Task: estimate the DFT-HSE06 result for aluminum at the zirconium position (site 2 of 2) in zirconium tantalum tungsten carbide Zr2Ta2WC5 (Cm, monoclinic) (on 1 of 6 sublattice sites).
Answer: density of states within about 0.4 eV of the Fermi energy 0.215 states/eV per atom

Task: estimate the PET-OMat-S (machine-learned potential) result for a neutral iron vacancy (site 2 of 4) in MgTa3Fe8 intermetallic (Cm, monoclinic) (vs. pure elements, 36 atoms/cell).
Answer: formation energy E_f 2.08 eV

Task: estimate the DFT-r2SCAN result for the (110) surface of Y4CuIn (P21/m) (8.3 Å film).
Answer: density of states within about 0.2 eV of the Fermi energy 0.905 states/eV per atom

Q: What does r2SCAN+rVV10+SOC give for the (0 1 0) surface plane of Ba3SiI2 (Fddd, orthorhombic) (film 3.5 angstroms in thickness) (remark: doubtful: it includes the strain energy of another functional's geometry)?
A: The specific surface energy is 0.40 J/m2.

Q: What does DFT-PBEsol give for the (1 1 0) surface plane of Sc4CoCu3 intermetallic (P4/mmm, tetragonal) (film 4.5 angstroms in thickness)?
A: The work function is 3.39 eV.

Q: What does r2SCAN+rVV10 give for an atomically thin sheet of Sn2HfSiO6 (R3, rhombohedral) (1L)?
A: The nearest-neighbor distance averaged over all atoms is 1.897 Å, the thickness between the outermost atoms is 4.337 Å and the a-axis length is 5.059 Å.

Q: What does DFT-PBEsol give for the (10-10) surface of ZrCoGa (P-62m) (13.9 Å film)?
A: The work function is 4.12 eV.

Q: What does BLYP+D3 give for arsenic at the tellurium position in rubidium gold telluride RbAuTe (P6_3/mmc, hexagonal) (on 1 of 8 sublattice sites) (remark: doubtful)?
A: The net magnetic moment of the simulation cell (spin only) is 0.252 Bohr magnetons and the maximum local spin moment is 0.045 Bohr magnetons.

Q: What does DFT-HSE06 give for ordered In0.25Ga0.25Al0.5P (P222_1, orthorhombic)?
A: The theoretical maximum bandgap in the neighbourhood of the Fermi energy is 2.213 eV and the theoretical E_gap (HOMO-LUMO) is 2.213 eV.

Task: estimate the DFT-PBEsol result for In2SnBr2I2 (C2/m, monoclinic) (remark: without LO-TO splitting).
Answer: highest optical phonon frequency at Γ 119 cm-1

Q: What does DFT-r2SCAN give for the (0 0 1) surface plane of titanium chromium carbide Ti2Cr2C3 (C2/m, monoclinic) (film 14.4 angstroms in thickness) (remark: doubtful: the cells may be in different spin or electronic states, so their differences needn't come from the stated change)?
A: The specific surface energy is 1.84 J/m2.

Task: estimate the DFT-PBEsol result for Ni3Cu7 (C2/m).
Answer: density of states within about 0.2 eV of the Fermi energy 0.622 states/eV per atom, Hill-averaged shear modulus G_H 67.67 GPa, isotropic Young's modulus in the Voigt–Reuss–Hill (VRH) scheme 181.2 GPa, Poisson's ratio from the Hill-averaged bulk and shear moduli 0.339, aggregate compressional wave velocity V_P 5.437 km s⁻¹ and polycrystalline shear wave velocity 2.683 km s⁻¹

Task: estimate the WC result for arsenic at the magnesium position (4-fold site) in magnesium niobium oxide Mg3Nb6O11 (P-3m1, trigonal) (on 1 of 6 sublattice sites) (remark: doubtful: it includes the strain energy of another functional's geometry).
Answer: substitution energy 5.92 eV

Task: estimate the DFT-PBEsol result for Rh2Zn intermetallic (I4/mmm, tetragonal).
Answer: volume per atom 13.5 Å^3/atom

Task: estimate the HISS result for the titanium chromium telluride TiCr2Te6 (C2/m, monoclinic).
Answer: total magnetic moment per atom 0.60 μ_B/atom

Task: estimate the r2SCAN+D3(BJ)-ATM result for the (0 1 0) surface plane of magnesium scandium selenide MgSc5Se6 (C2/m, monoclinic) (film 11.5 angstroms in thickness).
Answer: density of states within about 0.2 eV of the Fermi energy 0.565 states/eV per atom

Task: estimate the r2SCAN+SOC result for the (101) surface of Ti4MoIr5 (P4/mmm) (8.5 Å film).
Answer: theoretical band gap 0.00 eV

Task: estimate the DFT-HSE06 result for Mg2ScPd intermetallic (Cmcm, orthorhombic).
Answer: density of states within about 0.4 eV of the Fermi energy 0.501 states/eV per atom

Q: What does HSE12s give for the (1 0 0) surface plane of titanium tantalum niobium carbide TiTa2NbC4 (I-4m2, tetragonal) (film 6.6 angstroms in thickness) (remark: doubtful: it includes the strain energy of another functional's geometry)?
A: The specific surface energy is 1.72 J/m2.

Q: What does DFT-r2SCAN give for a neutral zinc vacancy (site 1 of 2) in scandium zinc silicide Sc2Zn3Si (Fmmm, orthorhombic) (cell size N_atoms = 36)?
A: The density of states within about 0.4 eV of the Fermi energy is 0.503 states/eV per atom.

Task: estimate the DFT-HSE06 result for neutral antisite scandium on the copper sublattice (site 2 of 2) in scandium copper indium oxide ScCu4In3O8 (P2/m, monoclinic) (cell size N_atoms = 32).
Answer: theoretical maximum bandgap in the neighbourhood of the Fermi energy 1.666 eV and theoretical E_gap (HOMO-LUMO) 0.462 eV

Q: What does HISS give for the (11-20) surface plane of CoCu6Al intermetallic (R-3m, rhombohedral) (film 6.0 angstroms in thickness)?
A: The theoretical band gap is 0.00 eV.

Q: What does DFT (LDA) give for the (11-20) surface plane of ordered Cd0.25Hg0.75S0.5Te0.5 (R3m, rhombohedral) (film 4.4 angstroms in thickness)?
A: The electron affinity (EA) is 4.10 eV.

Q: What does DFT-PBEsol give for the (1 0 1) surface plane of ScTi4Rh5 intermetallic (P4/mmm, tetragonal) (film 11.7 angstroms in thickness)?
A: The work function is 3.89 eV.

Task: estimate the DFT-PBEsol result for manganese at the niobium position in Heusler NbRu2Al (on 1 of 8 sublattice sites).
Answer: density of states within about 0.4 eV of the Fermi energy 0.181 states/eV per atom, electron spin polarization in an energy window around E_F 33.06 %, net magnetic moment of the simulation cell (spin only) 2.043 Bohr magnetons and maximum local spin moment 2.583 Bohr magnetons

Task: estimate the DFT-HSE06 result for zinc at the lithium position in LiSb3O8 (P2_1/c, monoclinic) (on 1 of 4 sublattice sites) (remark: doubtful: it includes the strain energy of another functional's geometry).
Answer: substitution energy 1.86 eV

Q: What does DFT-PBEsol give for Zr3C2Sn (P6_3/mmc, hexagonal)?
A: The density of states within about 0.4 eV of the Fermi energy is 0.267 states/eV per atom.

Task: estimate the MS-B86bl result for the (1 0 0) surface plane of BaIn2Ga2 intermetallic (I4/mmm, tetragonal) (film 9.5 angstroms in thickness).
Answer: work function 3.53 eV

Q: What does DFT-PBEsol give for the magnesium ruthenium oxide MgRuO4 (P2/c, monoclinic)?
A: The Debye temperature (elastic) is 559.9 K.

Q: What does r2SCAN+D4+SOC give for the (0 0 1) surface plane of BaSiF6 (Fm-3m, cubic) (film 12.8 angstroms in thickness)?
A: The valence band maximum below the vacuum level is 8.64 eV.

Q: What does SevenNet-0 (machine-learned potential) give for neutral antisite magnesium on the lithium sublattice in lithium magnesium platinum antimonide LiMgPtSb (F-43m, cubic) (vs. pure elements, 32 atoms/cell)?
A: The formation energy E_f is 0.82 eV.

Q: What does DFT-HSE06 give for bromine at the sulfur position (next to 3 Mo) in ordered W0.25Mo0.75STe (P-6m2, hexagonal) (on 1 of 16 sublattice sites)?
A: The theoretical E_gap (HOMO-LUMO) is 0.000 eV, the net magnetic moment of the simulation cell (spin only) is 1 Bohr magnetons and the maximum local spin moment is 0.484 Bohr magnetons.